DFT results

DD-PBE0 gives interstitial H in amorphous In-Zn oxide (In:Zn = 1:5) (150-atom sample no. 5) (remark: a learned potential made the glass; the activation energy is too high, to judge by measurements) a percolation threshold energy for long-range hopping above the most stable site, charge state +1 of 1.24 eV.
DFT (r2SCAN) predicts that an O vacancy in amorphous Ga-Zn oxide (Ga:Zn = 1:5) (150-atom sample no. 4) (remark: a learned potential made the glass; not checked against measurements) has a percolation threshold energy for long-range hopping above the most stable site, charge state +2 of 1.31 eV.